compound & case & theory & remark & result \\
\hline
clean (100) surface of germanium with p(2×2) ordering of buckled dimers & Ta atom (in C8H24N4Ta; bonded to 4 N, and to Ge of the surface) of reacted Ta(NMe2)5 (split into C8H24N4Ta (on Ge) and C2H6N (on Ge)), at a coverage of 0.78/nm² & r²SCAN ΔSCF on r²SCAN+rVV10 geometries & not checked against measurements; other products may be lower; less sure, as electrons probably drifted into a level that the hole pulls down; less sure for a transition metal in a compound & ΔBE of Ta 4f7/2 vs. 5-fold N-coordinated Ta in gas-phase Ta(N(CH3)2)5 0.02 eV; final-state (screening) part of the Ta 4f7/2 shift (relative to Ta bonded to 5 N in gaseous Ta(NMe2)5) -1.63 eV \\
hydroxylated monoclinic ZrO2(-111), with 4.5 bridging OH per nm² & Ta atom (bonded to 5 Cl, and to O of the surface) of intact adsorbed TaCl5, coverage 0.75 per nm² & HSE06 ΔSCF on r²SCAN+rVV10 geometries & not checked against measurements; a bond of the surface opens; less sure for a transition metal in a compound & ΔE$_B$(Ta 4f7/2) relative to Ta bound to 5 Cl in TaCl$_5$(g) -2.52 eV \\